DFT results

At the PBEsol level, tetragonal RbMnS₂ (space group I4̄m2) (remark: not the ground state) shows a Ku of 0.138 MJ/m³, an orbital magnetic moment μL of the most magnetic species of 0.002 μ_B, an isotropic Poisson ratio (VRH) of 0.291, a vL (polycrystal) of 4.092 km s⁻¹, an isotropic aggregate VS of 2.220 km s⁻¹ and a θD from elastic constants of 257.6 K.
At the LDA level, tetragonal CuCo₂Ni (space group I4̄m2) shows a Ku of -0.197 MJ/m³, an orbital magnetic moment μL of the most magnetic species of 0.074 μ_B, an isotropic Poisson ratio (VRH) of 0.316, a vL (polycrystal) of 6.230 km s⁻¹, an isotropic aggregate VS of 3.233 km s⁻¹ and a θD from elastic constants of 496.2 K.
According to PBEsol, tetragonal FeRh₂Zn (space group P4/mmm) has a Ku of -0.027 MJ/m³, an orbital magnetic moment μL of the most magnetic species of 0.067 μ_B, an isotropic Poisson ratio (VRH) of 0.321, a vL (polycrystal) of 5.651 km s⁻¹, an isotropic aggregate VS of 2.903 km s⁻¹ and a θD from elastic constants of 410.9 K.
According to LDA, Fe2Co3PdNi2 (space group Cmmm) has a Ku of 0.053 MJ/m³, an orbital magnetic moment μL of the most magnetic species of 0.060 μ_B, an isotropic Poisson ratio (VRH) of 0.305, a vL (polycrystal) of 6.362 km s⁻¹, an isotropic aggregate VS of 3.373 km s⁻¹ and a θD from elastic constants of 507.7 K.
According to PBEsol, tetragonal HfMnPt₂ (space group P4/mmm) has a Ku of 4.806 MJ/m³, an orbital magnetic moment μL of the most magnetic species of 0.012 μ_B, an isotropic Poisson ratio (VRH) of 0.291, a vL (polycrystal) of 4.620 km s⁻¹, an isotropic aggregate VS of 2.506 km s⁻¹ and a θD from elastic constants of 335.6 K.
According to PBEsol, tetragonal Mn₂NiGe (space group P4/mmm) has a Ku of 2.130 MJ/m³, an orbital magnetic moment μL of the most magnetic species of 0.016 μ_B, an isotropic Poisson ratio (VRH) of 0.279, a vL (polycrystal) of 5.832 km s⁻¹, an isotropic aggregate VS of 3.228 km s⁻¹ and a θD from elastic constants of 471.4 K.
According to PBEsol, tetragonal FePt₂Ga (space group I4/mmm) has a Ku of -7.514 MJ/m³, an orbital magnetic moment μL of the most magnetic species of 0.021 μ_B, an isotropic Poisson ratio (VRH) of 0.352, a vL (polycrystal) of 4.529 km s⁻¹, an isotropic aggregate VS of 2.163 km s⁻¹ and a θD from elastic constants of 301.1 K.
According to rVV10, orthorhombic V₃Hf₄Ga (space group Pmmm) (remark: doubtful) has a Ku of -0.493 MJ/m³, an orbital magnetic moment μL of the most magnetic species of -0.153 μ_B, an isotropic Poisson ratio (VRH) of 0.332, a vL (polycrystal) of 4.028 km s⁻¹, an isotropic aggregate VS of 2.022 km s⁻¹ and a θD from elastic constants of 255.3 K.